According to DFT-PBEsol, Cd2HfO4 (C2/m) has a lowest zone-centre optic mode frequency (negative when imaginary) of 52.51 cm⁻¹.
According to r²SCAN+D3(BJ), Hg2Te2Se3S (Cm) (-0.75% biaxial strain in the (001) plane) has a lowest zone-centre optic mode frequency (negative when imaginary) of -35.23 cm⁻¹.
According to SevenNet-l3i5 (machine-learned potential), ordered In0.6Ga0.4P0.4Sb0.6 (R3m) (-0.5% uniaxial strain along [0001]) has a lowest zone-centre optic mode frequency (negative when imaginary) of 25.93 cm⁻¹.
At the PET-OMat-S (machine-learned potential) level, Na2AgInSe2 (P-6m2) (on the lattice of Na2AgAuSe2) shows a lowest zone-centre optic mode frequency (negative when imaginary) of -105.0 cm⁻¹.
At the PET-OMat-S (machine-learned potential) level, Al5N2P2Sb (R3m) shows a lowest zone-centre optic mode frequency (negative when imaginary) of 54.32 cm⁻¹.
At the DFT-PBEsol level, SrCoO6Cl (P312) shows a lowest zone-centre optic mode frequency (negative when imaginary) of 125.4 cm⁻¹.
At the hybrid DFT (HSE06) level, ordered Ga0.75Al0.25P0.25As0.75 (Amm2) shows a lowest zone-centre optic mode frequency (negative when imaginary) of 65.73 cm⁻¹.
At the DFT-PBEsol level, W3Pd (Pm-3n) shows a lowest zone-centre optic mode frequency (negative when imaginary) of 98.62 cm⁻¹.
According to PET-OMat-S (machine-learned potential), ordered In0.2Al0.8P0.8Sb0.2 (R3m) (-1.5% uniaxial strain along [11-20]) has a lowest zone-centre optic mode frequency (negative when imaginary) of 38.57 cm⁻¹.
According to DFT-PBEsol, BaAg2TiF8 (P2/m) (-1.5% biaxial strain in the (100) plane) has a lowest zone-centre optic mode frequency (negative when imaginary) of 38.63 cm⁻¹, an orientationally averaged electronic relative permittivity εr,∞ of 3.069 and an orientationally averaged refractive index in the long-wavelength limit of 1.752.
According to DFT-PBEsol, WMoSi2C4 (P3m1) has a lowest zone-centre optic mode frequency (negative when imaginary) of 73.70 cm⁻¹.
At the DFT (r2SCAN) level, B3P2Sb (P3m1) (-1% biaxial strain in the (0001) plane) shows a lowest zone-centre optic mode frequency (negative when imaginary) of 129.4 cm⁻¹, a lattice thermal conductivity (κxx + κyy + κzz)/3 at room temperature of 159.6 W/mK, a lattice thermal conductivity κ⊥ (normal to c) at room temperature of 196.8 W/mK, a c-axis phonon thermal conductivity κph at room temperature of 84.99 W/mK and a direction-averaged lattice contribution to the thermal conductivity at room temperature with every element isotopically pure of 185.1 W/mK.
At the PET-MAD-S 1.6 (machine-learned potential) level, ordered Ga2.5Al0.5N2As (P3m1) shows a lowest zone-centre optic mode frequency (negative when imaginary) of 47.32 cm⁻¹.
According to DFT (r2SCAN), V5Si (R-3m) (on the lattice of Ti5Si) (remark: doubtful: a control may not isolate what it is meant to, or may not be quite as described) has a lowest zone-centre optic mode frequency (negative when imaginary) of 87.80 cm⁻¹.
At the PET-MAD-S 1.6 (machine-learned potential) level, TiZn (P4/nmm) shows a lowest zone-centre optic mode frequency (negative when imaginary) of 132.6 cm⁻¹.
At the PET-OMat-S (machine-learned potential) level, ordered Sn0.25Si0.75O2 (Immm) shows a lowest zone-centre optic mode frequency (negative when imaginary) of -137.2 cm⁻¹.